When a Hf-for-Ti substitution in TiVCN (space group R3m, #160) (1-in-7 replacement) is calculated with PW91 (remark: doubtful: it includes the strain energy of another functional's geometry), the substitution energy is 0.4 eV. We ran MACE-MPA-0 (machine-learned potential) on an Au-for-Ni substitution in Al3NiPtRh (space group C2, #5) (1-in-4 replacement) and found that its substitution energy is 0.8 eV. When Ga substituting for Zn (site 3 of 3) in CdZn3Se2Te2 (space group Pm) (1 in 12) is calculated with DFT-PBEsol, the substitution energy is 1.0 eV. When a Sn-for-Al substitution (4-fold site) in Al3ScC3 (space group P63/mmc, #194) (1-in-18 replacement) is calculated with DFT-PBEsol, the substitution energy is 2.4 eV. We ran DFT-r2SCAN on a Ga-for-In substitution (next to 1 As and 3 P) in In6P5As (space group C222, #21) (1-in-12 replacement) and found that its substitution energy is -0.1 eV. When a C-for-N substitution (next to 3 Hf and 3 Zr) in TiZrHfN3 (space group P3m1, #156) (1-in-12 replacement) is calculated with MACE-MPA-0 (machine-learned potential), the substitution energy is 1.3 eV. We ran revPBE on a B-for-C substitution in LiC (space group Immm, #71) ((100)-oriented, in-plane biaxial strain of -1.5%, 1 of 16 sites doped) (remark: doubtful: it includes the strain energy of another functional's geometry) and found that its substitution energy is 2.6 eV. When a Si-for-N substitution (next to 1 Al, 1 In and 4 Sc) in ordered Al0.25Sc0.5In0.25N (space group I4/mmm, #139) (1-in-16 replacement) is calculated with DFT-PBEsol, the substitution energy is 6.9 eV. We ran PET-MAD-S 1.6 (machine-learned potential) on a Ge-for-Si substitution (next to 4 Ni and 5 Pd) in NiPdSi (space group Cm, #8) (1-in-9 replacement) and found that its substitution energy is 0.8 eV. We ran DFT-r2SCAN on a Zn-for-Li substitution in rock salt LiCl (space group Fm-3m, #225) (1-in-27 replacement) and found that its substitution energy is 4.1 eV. We ran r²SCAN+rVV10 on an Au-for-Ir substitution in Co3IrSi4 (space group R3, #146) (1-in-4 replacement) and found that its substitution energy is 3.0 eV. We ran DFT-r2SCAN on an Al-for-Mo substitution in 2H-MoS2 (1-in-8 replacement) (remark: doubtful: it includes the strain energy of another functional's geometry) and found that its substitution energy is 3.2 eV. We ran PBE+D3 on Sb substituting for Bi (next to 6 Se) in laitakarite (Bi4Se3) (space group R-3m) (1 in 16) and found that its substitution energy is 0.3 eV. When a Mg-for-Li substitution in LiBGeO4 (space group I-4, #82) ((001)-oriented, in-plane biaxial strain of -1.2%, 1 of 8 sites doped) is calculated with DFT-PBEsol, the substitution energy is 1.7 eV. When a Ge-for-P substitution (site 2 of 3) in ordered In0.5Al0.5P0.75Sb0.25 (space group Pm, #6) (1-in-12 replacement) is calculated with DFT-PBEsol, the substitution energy is 1.5 eV. We ran PET-OMat-S (machine-learned potential) on a Sb-for-Ge substitution (next to 1 Se and 5 Te) in Sn4Ge2Se3Te3 (space group Pm, #6) (1-in-4 replacement) and found that its substitution energy is 0.3 eV. We ran PET-MAD-S 1.6 (machine-learned potential) on Sn substituting for Zr (site 2 of 2) in HfZr3N4 (space group R-3m) (1 in 12) and found that its substitution energy is 6.0 eV. We ran DFT-r2SCAN on W substituting for Zr in HfZrCN (space group R3m) (1 in 7) and found that its substitution energy is 3.1 eV. We ran PBE+D3(BJ) on a Bi-for-Te substitution in ordered W0.5Mo0.5S1.5Te0.5 (space group P3m1, #156) (1-in-4 replacement) and found that its substitution energy is 1.2 eV. We ran DFT-PBE on a Si-for-Al substitution in AlB2P3 (space group Cmc21, #36) (1-in-12 replacement) and found that its substitution energy is 1.4 eV. We ran DFT-PBE on a Pb-for-Ag substitution in 3R-InAgO2 (1-in-7 replacement) (remark: doubtful: it includes the strain energy of another functional's geometry) and found that its substitution energy is 0.0 eV. When a Sc-for-Zr substitution in ordered Hf0.5Zr0.5O2 (space group P21, #4) (1-in-4 replacement) is calculated with PET-OMat-S (machine-learned potential), the substitution energy is 2.4 eV. We ran DFT-r2SCAN on Pd substituting for Ir in LaIrSi3 (space group I4mm) (1 in 5) and found that its substitution energy is 0.9 eV. When a Ge-for-Bi substitution (site 2 of 2) in SnBi2PbO6 (space group R3, #146) (1-in-8 replacement) is calculated with WC (remark: doubtful: it includes the strain energy of another functional's geometry), the substitution energy is 0.7 eV. When a Ni-for-Co substitution (site 1 of 2) in alpha-Co2Si (1-in-16 replacement) is calculated with SevenNet-0 (machine-learned potential), the substitution energy is -0.2 eV. When Mn substituting for In in rock-salt InN (space group Fm-3m) (1 in 16) is calculated with PET-OMat-S (machine-learned potential), the substitution energy is 0.1 eV. When Bi substituting for Hg in Cu2HgBr4 (space group I-42m) (1 in 5) is calculated with DFT-PBEsol, the substitution energy is 0.8 eV. We ran DFT-PBEsol on a Sb-for-As substitution (site 2 of 3) in ordered GaP0.4As0.6 (space group R3m, #160) (1-in-12 replacement) and found that its substitution energy is 0.8 eV. We ran SevenNet-0 (machine-learned potential) on a Pd-for-Pt substitution (next to 5 In and 3 Mg) in In3Pt2Mg (space group R3m, #160) (1-in-8 replacement) and found that its substitution energy is 0.3 eV. We ran PBE+D3(BJ) on Bi substituting for S (site 2 of 2) in Mo2S2SeTe (space group P3m1) (1 in 8) and found that its substitution energy is 2.2 eV. When Al substituting for Sn in HfSnO4 (space group Cmmm) (under +1.6% of biaxial strain in the (100) plane ({110} on the underlying tetragonal axes), 1 in 4) is calculated with DFT-PBE (remark: doubtful), the substitution energy is -0.6 eV. When a Cl-for-S substitution (site 2 of 3) in SnHfS3Se (space group P3m1, #156) (1-in-12 replacement) is calculated with r²SCAN+D3(BJ), the substitution energy is 0.1 eV.